DFT results

At the rev-vdW-DF2 level, Ir(CH2CCH2)(CO)3 adsorbed on Ir(211) (remark: some starts fell apart, so it may be short-lived) shows a shortest Ir(adsorbate)–Ir(surface) bond length of 2.73 Å, a closest C(ads)–Ir(surf) contact of 1.92 Å, a longest intra-adsorbate Ir-C bond length of 2.29 Å, a length of the longest C-C bond within the adsorbed species of 1.47 Å and a longest intra-adsorbate C-O bond length of 1.19 Å.

According to rev-vdW-DF2, Ir(CH3C(O)CHC(CH2)O)(acac)2 adsorbed on Si-terminated IrSi(011) (axes b < a < c) (acac: acetylacetonate) has a shortest Ir(adsorbate)–Ir(surface) bond length of 2.75 Å, a closest C(ads)–Si(surf) contact of 1.96 Å, a closest O(ads)–Si(surf) contact of 1.68 Å, a closest C(ads)–Ir(surf) contact of 2.26 Å, a length of the longest C-C bond within the adsorbed species of 1.53 Å and a longest intra-adsorbate Ir-O bond length of 2.13 Å.